DFT results

compound; space group; system; functional; computed band gap [eV]
intermetallic Ni5Al; -; (010)-oriented slab, approximately 11 Å thick, {110} in cubic notation, with platinum replacing the outermost nickel; HSE; 0.0
intermetallic Pt3Ga; I4/mcm, #140; -; HSE; 0.0
Ga5N2P2As; Imm2, #44; (100) surface plane, 7.3 Å thick film; DFT-LDA; 0.3
Al3Ga3NP3As2; Pm; -; HSE; 0.8